Task: estimate the r2SCAN meta-GGA result for B on Al's site next to Ge on Al's site in wurtzite AlN (P63mc) (charge -1, atom: Ge with 3 N at 2.00 to 2.05 Å, part of the defect).
Answer: Bader charge of Ge (ground state) 1.04 e

Task: estimate the r2SCAN meta-GGA result for the point defect Ge_N in niobium nitride (NbN) (P-6m2, no. 187).
Answer: Bader charge of Ge -0.87 e, magnetic moment of Ge 0 μB, relaxation volume 13.4 Å³, shortest Ge-Nb distance 2.37 Å and shortest Ge-N distance 2.93 Å